First-principles data

At the optB88-vdW//rev-vdW-DF2 level, Si2(ads) on IrSi(011) (b < a < c setting) with outermost Si layer (remark: the same calculation in rev-vdW-DF2 missed its lab check) shows an energy of formation from SiH4(g) and H2(g) of -0.92 eV.
At the ωB97M-V//ωB97X-D3(BJ) level, the polar dissociation of an isolated RhF(OH) molecule to Rh(OH)⁺ and F⁻ by electron impact (remark: not checked against measurements; a ground state's spin is unsure) shows an Eth (thermochemical, 0 K) of 9.40 eV.
According to HSE06 ΔSCF on r2SCAN geometries, Pd on Al's site in alpha-Al2O3 (R-3c) (charge -3, atom: O with 3 Al at 1.76 to 1.82 Å and 1 Pd at 2.10 Å, 2.1 Å from the defect) (remark: such values missed their lab check) has a binding-energy shift of the O 1s photoemission peak from its position in the defect-free material of -2.11 eV.
According to HSE06 on r2SCAN geometries, Zn substituting for In at the I1 intrinsic stacking fault on (0001) in InN (#186) (charge state -1) (remark: not checked against measurements) has a dopant segregation energy at the site closest to the fault plane, taken from the side of the polar fault with the lower dopant energy, negative values meaning segregation is favored of 0.091 eV and a dopant segregation energy at the most favorable site near the fault, taken from the side of the polar fault with the lower dopant energy, negative values meaning segregation is favored of -0.004 eV.
At the r2SCAN+rVV10 level, the etch step (*O)3Si(OH) + HCl(g) → (*O)3SiCl + H2O(g) (HCl replacing OH) on α-cristobalite SiO2(101) with 4.9 single silanols per nm² (1.63 nm² cell) (remark: this method missed its lab check on barriers) shows an E(TS) − E(adsorbed state) of 0.99 eV, an apparent activation barrier relative to the separated reactants of 0.55 eV, a reverse barrier height referenced to the adsorbed products of 0.64 eV and an Ea,overall (largest rise from any state to a later one, incl. desorption) of 0.99 eV.
At the scalar-relativistic PBE0 level, the isolated neutral Mg–Ta diatomic system (lowest-energy state found, zero impact parameter, as a function of c.m. collision energy) (remark: not checked against measurements; lacks spin-orbit coupling, which matters here) shows an internuclear separation at closest approach for E = 1 eV of 2.178 Å, an internuclear separation at closest approach for E = 3 eV of 1.968 Å, an internuclear separation at closest approach for E = 10 eV of 1.630 Å, an internuclear separation at closest approach for E = 30 eV of 1.318 Å and an internuclear separation at closest approach for E = 100 eV of 1.018 Å.
According to DFT (r2SCAN), Y-for-Si substitution in the Mo(110)/a-SiO2/Mo(110) stack (excess O: 1.8 nm⁻²) (within the amorphous SiO2 layer, d = 3.9 Å from the electrode's outermost plane, interface 1, 4 O neighbours, 8.9×10¹³ cm^-2) (remark: one site in one model; the defect moves or rebonds away from this site; includes a wider rearrangement of the stack; not checked against measurements) has a formation energy at the electrode's Fermi level (against hcp Y and Si) of -4.12 eV.
According to r2SCAN+rVV10, SiMe3F adsorbed on bare C54-TiSi2(001) (molecular adsorption, coverage 0.64 nm⁻²) (remark: the thin slab distorts; the surface is metastable, as it has a lower form; at best metastable, as a reacted form is lower in r2SCAN+rVV10) has a surface deformation energy of 0.05 eV, an adsorbate deformation energy of 0.06 eV, an interaction energy of the strained adsorbate and surface in the distortion/interaction analysis of -1.06 eV and an E_ads,nl (nonlocal dispersion part of the adsorption energy) of -0.31 eV.
According to PBEsol + a wind-force scattering model, the jump of one solute Al atom into a neighboring Au vacancy in Au (Fm-3m) (2.92 Å jump with fractional vector 0, 0.5, 0.5) (remark: the same calculation in r2SCAN missed its lab check) has an electromigration wind-force coefficient K, Z*_wind × ρ, with j parallel to the jump vector (negative = force in the direction of electron flow) of -103 uOhm cm.
According to ωB97M-V/SMD//B3LYP-D4, the third transition state in the aqueous cleavage of the Ge-Ge bond of Ge(OH)3-GeH3 (a cluster model of germanium) by HF2⁻ (3 further explicit waters, etchant at 1 mol/L, associative path; at this point: H transfer) has an IAO partial charge of the central Ge of 1.83 e and an IAO charge on the leaving Ge of -0.14 e.
According to PBE0-D3(BJ) on r2SCAN+rVV10 geometries, one HCl molecule in Si40C44H60 model of a-SiC:H at 42 at% H (diffusion bottleneck in a single cell, its center 1.82 Å from the closest atom of the guest-free glass, closest contact d(H···H) = 1.23 Å) (remark: not checked against measurements; the glass is a bond-switching model; for the intact gas, which may also react with the glass; a lower path may be missing) has an Ea for permeation (highest transition state on the easiest route through the glass vs. the free gas) of 0.98 eV and a migration energy Em (deepest site to the peak of the lowest-barrier path across the glass) of 1.29 eV.
At the LAK on r2SCAN geometries level, an H atom (neighbours Zn at 1.70 Å (which has 4 O), Ga at 1.86 Å (5 O); nearest O at 2.43 and 2.57 Å) at interstitial H (charge -1; as H on metal; nearest metals Zn at 1.7 Å, Ga at 1.9 Å, In at 3.0 Å, In at 3.3 Å and Zn at 3.4 Å) in amorphous InGaZnO4 (remark: such values missed their lab check, which had only other elements; a learned potential made the glass; usually not the lowest form at this charge) shows a ²H C_Q of 0.038 MHz and an EFG tensor asymmetry of 0.84.
According to harmonic transition-state theory on rev-vdW-DF2, the reaction Ir(acac)2* + O* → Ir(acac)* + CH3C(O)2CHC(CH3)O* on Ir(111) (acac: acetylacetonate) (remark: this method missed its lab check on barriers; the saddle is only one stage's, and another may be higher; a lower path, on which other bonds change too, may exist; a much lower path may exist; DFT didn't follow the whole path) has a log10 of the forward rate coefficient in s⁻¹ per surface site at 200 °C, for unit coverages of the reactants of -11.6, a log10 of the forward rate coefficient in s⁻¹ per surface site at 300 °C, for unit coverages of the reactants of -7.2, a log10 of the forward rate coefficient in s⁻¹ per surface site at 400 °C, for unit coverages of the reactants of -4.2 and a log10 kb (s⁻¹ per site, unit coverages) at 300 °C of -7.3.
At the LAK on r2SCAN geometries level, heavily antimony-doped silicon (Fd-3m, 3.12% of sites substituted, 1.5×10²¹ cm⁻³) (regularly spaced neutral dopants, constrained to the pristine r2SCAN cell, no SO coupling) (remark: not checked against measurements) shows a ΔEV on doping (host-core aligned) of -0.077 eV, an unfolded spectral weight of the valence band maximum of 99 %, a percentage contribution of antimony to the valence band maximum (VBM) of 6.3 %, a host-core-aligned shift of the conduction band minimum (CBM) with doping of -0.117 eV, a remaining spectral weight at the bottom of the conduction band of 96 % and a Sb share of the CB edge of 9.3 %.
At the RPBE level, W_1 on Ti(0001) (no reaction with the surface) (remark: the same calculation in r2SCAN+rVV10 missed its lab check; the slab's magnetism may be an artefact) shows an atomic binding energy to the surface, referenced to the atom in vacuum (positive if bound) of 5.40 eV.
According to r2SCAN-D4//PBE0-D3(BJ), the gas-phase reaction TaCl4(OEt) → TaHCl4 + MeCHO (remark: not checked against measurements; the saddle lies below the separated products) has a single-step enthalpy barrier at 298 K of 180.9 kJ/mol.
According to HSE06+rVV10 on r2SCAN+rVV10 geometries, single Ga atom on free-standing graphene with a six-atom vacancy (one ring removed) whose 6 edge atoms are each terminated by one H (remark: the same calculation in r2SCAN+rVV10 missed its lab check) has a binding energy at the most stable site, relative to the free atom (positive = bound) of 1.12 eV, a transition-state energy for penetration relative to the free atom of 0.76 eV, a most favorable site energy, adatom on the perfect sheet as reference of -0.12 eV and an energy at the through-sheet saddle point with respect to an adatom on the defect-free sheet of 1.76 eV.
According to rev-vdW-DF2, an ordered monolayer of the amine C12H27N (R-NH2 → RNH2*, R = dodecyl) on clean Mo(110) (remark: not checked against measurements; a small difference, which magnifies errors) has a differential reaction energy per molecule from 3.58 to 4.09 molecules/nm² (negative = favorable) of -1.4 eV and a differential reaction energy per molecule from 4.09 to 4.77 molecules/nm² (negative = favorable) of -1.7 eV.
At the r2SCAN+rVV10//rev-vdW-DF2 level, the reaction Ti(CH3)F3* → TiF3* + CH3* on Al-terminated Al3Ti(110) (remark: the same calculation in rev-vdW-DF2 missed its lab check) shows an activation energy (Ea) relative to the adsorbed reactant state of 0.92 eV.
According to r2SCAN on HSE06 geometries, an Al dopant on a Zr site in monoclinic ZrO2 (#14) (charge 0, spin 1/2, about C1 symmetry, nucleus: Al with 6 O at 1.86 to 2.11 Å, part of the defect, 2.11 Å from the atom with the most spin) (remark: a lower, rearranged state exists) has a ²⁷Al CQ of 5.80 MHz and a site spin magnetisation (Voronoi-cell integration) of -0.008 electrons.
According to LDA + Kubo-Greenwood on PBEsol geometries, a random distribution of interstitial hydrogen in Cu (#225) (N_defects/N_sites = 12.0/100, static ions, directional average) (remark: not checked against measurements) has an electrical resistivity in the T → 0 limit of 13.0 uOhm cm and a ratio of residual resistivity ρ0 to defect content of 1.1 μΩ cm per % of sites.
According to optB86b-vdW, antiparallel bilayer PtSe2 sliding from AbC AcB to AbC BaC stacking (stacking sequence read from the bottom up, capital letters denote anions) (remark: the same calculation in r2SCAN+rVV10 missed its lab check; sensitive to the choice of valence shells) has a shear domain wall width (Frenkel-Kontorova model) of 2.71 nm.
According to HSE06 on r2SCAN geometries, an In atom (neighbours O at 2.16, 2.17, 2.23, 2.25 and 2.34 Å; H at 1.84 Å; nearest metal Ga at 3.19 Å; 1.84 Å from the defect) at interstitial H (charge -1; as H on metal; nearest metals In at 1.8 Å, In at 1.9 Å, Ga at 2.7 Å, Ga at 3.2 Å and In at 3.4 Å) in amorphous mixed oxide of indium, gallium and zinc in the atomic proportions 2:2:1 (remark: such values missed their lab check, which had only other elements; a learned potential made the glass; usually not the lowest form at this charge; the sign means little, as η is near 1) has a C_Q(¹¹⁵In) of -186 MHz and an EFG tensor asymmetry of 0.94.
At the r2SCAN+rVV10 level, the etch step *WO2 + *Cl → WO2Cl(g) (the W is an adatom, and takes Cl from the terrace) on W(110) with its terrace covered by 5.3 Cl per nm² (1.13 nm² slab cell) (remark: not checked against measurements) shows a reaction energy with the adsorbed products as the final state of 0.06 eV and a ΔE_rxn with the product adsorbed in its lowest-energy form found of -0.23 eV.